At the r²SCAN+rVV10 level, germanium-doped γ-InSe, R3m, with Ge substituting for 2% of the In atoms (3.4×10²⁰ /cm³) (bulk layered crystal, periodic array of neutral dopants, site beside 3 Se and 1 In (in its layer's upper half, along z), at the undoped r2SCAN+rVV10 lattice, site symmetry 3m) (remark: not checked against measurements; another form is close in energy, and other methods may prefer it) shows a mean normal strain (εxx + εyy + εzz)/3 on freeing the cell of -0.037 %, a lattice strain parallel to c on releasing the cell constraint of -0.035 %, a relative linear expansion perpendicular to c expected on cell optimization of -0.039 %, a dopant-induced linear strain normalized to dopant density of -1.10 Å^3 and a calculated change in Eg due only to the lattice strain from the dopants of 0.004 eV.
At the r2SCAN meta-GGA level, magnesium-doped GaAlAs2 (P-4m2) with [Mg_Ga] = 1.4×10²¹ cm⁻³ (12.5% of that sublattice) (ordered alloy, periodically repeated neutral dopants, lattice constants fixed at the undoped r2SCAN values) (remark: not checked against measurements) shows a mean normal strain (εxx + εyy + εzz)/3 on freeing the cell of 0.316 %, a lattice strain parallel to c on releasing the cell constraint of 0.315 %, a relative linear expansion perpendicular to c expected on cell optimization of 0.317 %, a dopant-induced linear strain normalized to dopant density of 2.31 Å^3 and a calculated change in Eg due only to the lattice strain from the dopants of -0.030 eV.